{"formula": "hydroxylated α-Al₂O₃ (0001) facet with bridge-bonded OH at a surface concentration of 15.3/nm²", "case": "O atom (in CH3AlClO3; bonded to O and C; accepting an H bond from O) of the adsorbed product of the step O-AlMeCl* + O3 → O-AlCl(CH2-OOOH)* (earlier: AlMe2Cl monomer binds at O-H and loses Me as CH4), adsorbed at a surface density of 0.73 × 10¹⁴ per cm²", "xc": "PBEsol ΔSCF on r²SCAN+rVV10 geometries", "remark": "its lab check passed, but had no case like this; the product may have lower forms", "E_B(O 1s) (adsorbate-free surface E_vac = 0, calibrated to one experimental line) [eV]": 537.68, "O 1s chemical shift referenced to the substrate's own O 1s line [eV]": 3.34}
{"formula": "the aqueous equilibrium [Rh(H2O)6]³⁺ + C2H3O2⁻ ⇌ [Rh(C2H3O2)(H2O)5]²⁺ + H2O", "case": "ligand, in any protonation state: acetate", "xc": "ωB97M-V/C-PCM//B3LYP-D4 with no outer waters", "remark": "the same calculation in ωB97M-V/SMD missed its lab check", "log10 of the stability constant at 25 °C": 27.8}
{"formula": "NiAl₃", "sg": "Pnma", "case": "C substituting for Al in an off-center position, 8d Wyckoff site of Al", "xc": "r²SCAN + defect scattering theory", "remark": "not checked against measurements; another form has nearly the same energy", "direction-averaged residual resistivity per atomic percent in the dilute limit [μΩ cm per at.%]": 33.7, "residual resistivity increase per at.% of defects along [100], dilute limit [μΩ cm per at.%]": 35.2, "dilute-limit defect resistivity per at.% for current along b [μΩ cm per at.%]": 28.0, "dilute-limit defect resistivity per at.% for current along c [μΩ cm per at.%]": 38.0}
{"formula": "gas-phase ligand-exchange TS for Mo(CH₂CHCH₂)₄ + BH₃ → MoH(CH₂CHCH₂)₃ + BH₂CH₂CHCH₂", "case": "S = 0 pathway, step 1 of 2", "xc": "ωB97X-D3(BJ)", "distance between the B and C atoms that become bonded in the reaction [Å]": 1.66, "Mayer bond order (MBO) of the B–C bond created during the reaction": 0.82}
{"formula": "β-Si₃N₄(0001) termination carrying 6.0 OH + 6.0 NH per nm²", "case": "N atom (in C12H33N4Zr; bonded to 2 C and Zr; one of 3 alike) of reacted Zr(NEtMe)4 (turned into C12H33N4Zr (with H from the slab, on O)), adsorbed at a surface density of 0.67 × 10¹⁴ per cm²", "xc": "r²SCAN ΔSCF on r²SCAN+rVV10 geometries", "remark": "its lab check passed, but had no case like this; the surface is metastable, as it has a lower form; other products may be lower", "E_B(N 1s) (adsorbate-free surface E_vac = 0, calibrated to one experimental line) [eV]": 402.71, "N 1s chemical shift referenced to the substrate's own N 1s line [eV]": -0.11, "initial-state term of ΔE_B(N 1s) relative to the substrate line [eV]": -0.28, "final-state (screening) contribution to the N 1s binding energy shift from the substrate line [eV]": 0.17}
{"formula": "aqueous conversion of [In(C3H4N2)3(H2O)3]³⁺ (octahedral, singlet, ligand bound by 3 ring N, protonated at ring N ×3) to [In(C3H4N2)3(H2O)4]³⁺ (pentagonal bipyramidal, singlet, ligand bound by 3 ring N, protonated at ring N ×3)", "case": "balanced by liquid water; ligand, in any protonation state: imidazole", "xc": "r²SCAN-D4/SMD//B3LYP-D4 with no outer waters", "remark": "not checked against measurements", "change in standard Gibbs free energy at 25 °C [kJ mol⁻¹]": 17.2}
{"formula": "InAl3P4", "sg": "P-43m", "case": "interstitial Cl, an ordered alloy", "xc": "DD-RSH-CAM", "remark": "a lower state may be missing; a further charge may be stable; this method missed its lab check", "lowest thermodynamically stable charge state [e]": -1}
{"formula": "bilayer of GaSe-type GaInS2 (S-In-Ga-S from the bottom) on ZrS2 in AbC CbbC stacking", "case": "stacking listed bottom to top, anions in uppercase, layers strained to a common in-plane lattice constant", "xc": "HSE06-D3(BJ) on r²SCAN+rVV10 geometries", "remark": "not checked against measurements", "electrostatic potential difference (vacuum above minus vacuum below) [mV]": 495.1}
{"formula": "inward diffusion of B at the Ru(10-11) surface", "case": "1.5 B atoms/nm², from its most stable site up to 2.15 Å deep to that 2.15 to 4.3 Å deep", "xc": "rev-vdW-DF2", "remark": "not checked against measurements; a host atom moved far off its site", "overall energy barrier without zero-point correction [eV]": 2.26, "ZPE(TS) − ZPE(IS) [eV]": 0.02, "pre-exponential factor at 300 °C [s⁻¹]": 4.2e+12}
{"formula": "HfZrO4", "sg": "Cmmm", "case": "Pd on Hf's site", "xc": "HSE06", "remark": "less sure for a partly filled d or f shell; the host's gap may be too narrow", "transition level ε(2−/3−) measured from the VBM [eV]": 3.92, "transition level ε(2−/3−) measured down from the CBM [eV]": 1.43, "transition level ε(3−/4−) measured from the VBM [eV]": 4.58, "transition level ε(3−/4−) measured down from the CBM [eV]": 0.78}
{"formula": "bare bixbyite In2O3(111)", "case": "surface O atom (bonded to H and 3 In; 0.1 Å above the adsorbate-free surface's top heavy atom) beside reacted HCl (split into Cl (on In) and H (on O)), coverage 0.56 per nm²", "xc": "PBEsol ΔSCF on r²SCAN+rVV10 geometries", "remark": "its lab check passed, but had no case like this; other products may be lower", "E_B(O 1s) (adsorbate-free surface E_vac = 0, calibrated to one experimental line) [eV]": 537.08, "O 1s chemical shift referenced to the substrate's own O 1s line [eV]": 1.98}
{"formula": "non-crystalline In-Ga oxide of metal composition In:Ga = 1:2", "case": "O atom (of a hydroxyl; neighbours Ga at 1.90 Å (which has 4 O), Ga at 1.95 Å (5 O); H at 1.002 Å; 1.0 Å from the defect) at interstitial H (charge +1; as a hydroxyl; nearest metals Ga at 2.2 Å, Ga at 2.4 Å, Ga at 2.5 Å, In at 2.9 Å and Ga at 3.3 Å)", "xc": "r²SCAN", "remark": "not checked against measurements; a learned potential made the glass; without the cell's charged background, about 0.2 eV higher per unit of positive charge; with the core hole its sign may differ", "initial-state ΔBE(O 1s) vs. the O mean in the defect-free film [eV]": 0.75, "initial-state contribution to the O 1s binding energy shift, referenced to the same atom with no defect present [eV]": 0.86}
{"formula": "ZB gallium monoarsenide", "case": "tungsten replacing gallium, charge 0, spin 1/2, about D2d symmetry, nucleus: As with 1 W at 2.45 Å and 3 Ga at 2.47 Å, 2.45 Å from the atom with the most spin, mean of 4 alike", "xc": "DD-PBE0 on HSE06 geometries", "remark": "the ground state is unsure; the isotropic part lacks core polarization", "⁷⁵As isotropic hfcc [MHz]": -39.3, "axial component T of the As-75 hyperfine tensor (A∥ = a_iso + 2T) [MHz]": -3.51}
{"formula": "hydroxylated m-HfO₂(001) slab with 7.6 bridge-bonded OH per nm² of surface", "case": "F atom (bonded to Si; F-Si 1.64 Å) of intact adsorbed SiF4, adsorbed at a surface density of 0.95 × 10¹⁴ per cm²", "xc": "r²SCAN on r²SCAN+rVV10 geometries", "Bader atomic charge q(F) in the electronic ground state [e]": -0.85, "q_Bader(F) with the core hole (hole charge included) [e]": -0.02, "number of electrons gained by the adsorbate on core-hole formation from Bader analysis, which overestimates the charge transfer": 0.11}
{"formula": "in-plane migration of the substitutional Cu plus Rh-site vacancy pair along the Σ3 (112)[11̄0] symmetric tilt boundary of RhAl with the CsCl structure", "xc": "r²SCAN", "remark": "not checked against measurements; a path might leave an antisite behind", "ΔE_m ([111̄]) [eV]": 3.69, "migration barrier along the easiest direction, referenced to bulk [eV]": -0.04, "migration barrier in the easiest direction minus the bulk's, plus the segregation energy [eV]": -0.97}
{"formula": "V-doped ZnO (P63mc, 6.25% of Zn sites substituted, 2.6×10²¹ cm⁻³)", "case": "periodically doped with neutral impurities, r2SCAN cell parameters from before doping, excluding SOC", "xc": "LAK on r²SCAN geometries", "remark": "the same calculation in HSE06 missed its lab check", "rigid-band optical mass m*_opt along c of the undoped crystal at matched electron density [m0]": 0.567, "conductivity effective mass perpendicular to c (pristine host, rigid-band model, same electron density) [m0]": 0.586}
{"formula": "unpassivated Al(111) surface", "case": "reaction F* + SiF3* → SiF4 (ligand's removal by a reducing agent's fragment; following SiF4 → SiF3* + F*; the grafted Si is bonded to one Al of the surface), 1.10 nm² simulation cell", "xc": "transition-state theory on rev-vdW-DF2//r²SCAN+rVV10", "remark": "not checked against measurements; the reference surface isn't in its lowest form", "log k (base 10, s⁻¹), 100 °C": 8.6, "log k (base 10, s⁻¹), 200 °C": 9.3, "log k (base 10, s⁻¹), 300 °C": 9.7, "log k (base 10, s⁻¹), 400 °C": 10.0}
{"formula": "hexagonal gallium mononitride", "case": "niobium replacing gallium, charge 0, spin 1, about C3v symmetry, nucleus: Ga with 4 N at 1.93 to 1.95 Å, 3.24 Å from the atom with the most spin, mean of 6 alike", "xc": "PBEsol on HSE06 geometries", "nuclear quadrupole coupling constant (NQCC) of gallium-69 [MHz]": -4.63, "∫(ρ↑ − ρ↓) dV over the atom's Voronoi cell [electrons]": 0.015}
{"formula": "wet-etch step in which aqueous NH₂O⁻ breaks the Si-H bond of the silicon model cluster Si(SiH₃)F₂-H", "case": "microsolvated by 3 extra waters, 1 mol/L etchant, associative route, not the most favorable path found", "xc": "ωB97M-V/C-PCM//B3LYP-D4", "remark": "this method missed its lab check; rough, as a constrained structure stands in for a saddle", "Gibbs free energy of activation ΔG‡ at 25 °C for the greatest climb from the reactants or any previously reached minimum [kJ mol⁻¹]": 61.2}
{"formula": "MoAl₅", "sg": "R3̄c", "case": "complex formed by oxygen at an interstitial site and an aluminum vacancy, vacancy on the 12c Al site, in a hole beside the vacant site", "xc": "r²SCAN", "Ω_rel (supercell size: 192 sites) [Å^3]": 4.4, "d_min(defect–Al) [Å]": 1.82, "O–vacancy-centre distance [Å]": 2.27}
{"formula": "OH-terminated amorphous InGaZnO₄ (6.9 OH nm⁻²)", "case": "band of the O-H stretch of OH bonded to Ga (one mode per cell) at the reacting site before the step O-H* + AlMe3 → O-AlMe2* + CH4, slab model with a cell area of 1.2 nm²", "xc": "rev-vdW-DF2", "remark": "such values missed their lab check in r2SCAN+rVV10; one small patch, and a learned potential made the glass", "ν̃_harm [1/cm]": 3670}
{"formula": "extra tungsten atom in porous organosilicate glass (SiCOH) with a 2:3 methyl-to-Si ratio", "case": "+1 charge state, average over supercells", "xc": "HSE06 on r²SCAN geometries", "remark": "not checked against measurements; the glass is a bond-switching model; a saddle is unconfirmed; an electronic state is unsure; a lower path may be missing", "diffusion barrier for 10 Å of travel starting at the global-minimum site [eV]": 2.58}
{"formula": "elemental tantalum", "sg": "P4₂/mnm", "case": "iridium hopping between interstitial positions", "xc": "r²SCAN", "remark": "not checked against measurements", "highest saddle-point energy along the Ir diffusion path relative to bulk Ir [eV]": 2.47}
{"formula": "AlI₂* + CuCl* → AlClI₂* + Cu* on Al/Cu-terminated η2-CuAl(001) (b < c < a setting)", "xc": "r²SCAN+rVV10//rev-vdW-DF2", "remark": "this method puts whole depositions too far uphill", "ΔE_rxn (species adsorbed separately) [eV]": 0.30}